Simulation summary

am-InGaZnO4, In atom (neighbours O at 2.13, 2.14, 2.19, 2.27, 2.30 and 2.34 Å; nearest metal Zn at 3.09 Å; 4.17 Å from the defect) at interstitial H (charge 0; as H on metal; nearest metals Zn at 1.6 Å, In at 2.0 Å, Zn at 2.5 Å, Zn at 2.7 Å and Ga at 3.0 Å) / HSE06 on r2SCAN geometries (remark: a learned potential made the glass; the structure isn't a minimum in HSE06; this form is never the stable one in HSE06) / Ns↑ − Ns↓ in the atom's PAW sphere -0.001 electrons / on-site p spin magnetisation within the PAW radius -0.001 electrons / atomic d spin population ρd within the PAW radius 0.000 electrons